Simulation summary

Crystal  Space group  Case  Method  Remark  Result
Rb2OsCl3Br3  No. 42  constrained to the K2OsCl3Br3 lattice  DFT-PBE  -  DOS within ~0.2 eV of E_F 0.533 states/eV per atom; spin polarization around the Fermi energy -99.75 %; largest atomic spin magnetic moment 1.457 μ_B
LaNiLi  No. 189  -3.6% [0001] uniaxial strain  DFT-r2SCAN  -  DOS within ~0.2 eV of E_F 0.601 states/eV per atom
Mg4ZnO5  I4/m  +2% biaxial strain in the (001) plane  DFT-PBEsol  -  average volume per atom 9.7 Å^3/atom
CuPt-ordered In0.5Ga0.5As  No. 160  -  DFT-PBEsol  doubtful: differences from other cells or methods may come from unequal k-meshes, smearings or other settings  relative energy E_rel (reference: P3m1 structure) -13.10 meV atom⁻¹
CaZnO2  No. 156  under biaxial strain of -4.5% in the (11-20) plane  DFT (LDA)  without LO-TO splitting  highest-frequency Γ mode without LO–TO splitting 571 cm⁻¹
Ge2Si  No. 119  under biaxial strain of +2% in the (110) plane  DFT-PBEsol  without LO-TO splitting  highest-frequency Γ mode without LO–TO splitting 391 cm⁻¹
In2GaAlN4  No. 156  ordered, space group P3m1, 10% unlike pairs  GFN1-xTB (tight binding)  -  average volume per atom 15.0 Å^3/atom
Ba2ZrTiO6  Fm-3m  -  DFT-PBEsol  -  electron effective mass m* 0.59 m_e
lead nickel tungstate (Pb2NiWO6)  No. 225  -  PBE0  -  total magnetic moment per atom 0.20 Bohr magnetons per atom
BiSe3  No. 160  -  DFT-PBE  -  DOS within ~0.2 eV of E_F 0.700 states/eV per atom; ⟨v_F⟩ 6.193 10⁵ m/s
VPt3S8  No. 10  constrained to the VPt3Se8 lattice  PBE+D3(BJ)  -  DOS within ~0.4 eV of E_F 0.379 states/eV per atom; spin polarization around the Fermi energy 60.22 %; largest atomic spin magnetic moment 1.384 μ_B
HgZnSSe  R3m  -  DFT-PBEsol  -  average volume per atom 23.8 Å^3/atom
CuNi4GaSe8  No. 216  under biaxial strain of -0.75% in the (110) plane  DFT-r2SCAN  -  DOS within ~0.4 eV of E_F 0.571 states/eV per atom
RbCuTe  No. 129  under biaxial strain of +0.5% in the (001) plane  DFT-HSE06  -  theoretical band gap E_g 1.19 eV
AgLiTaNbO6  No. 146  -  DFT (LDA)  -  electron effective mass m* 1.13 m_e
TiW2  No. 139  -  DFT-PBEsol  -  basal-plane resistivity scaling figure of merit (ρ_0λ) 5.401 10⁻¹⁶ Ω m²; (ρλ)_c 11.95 10⁻¹⁶ Ω m²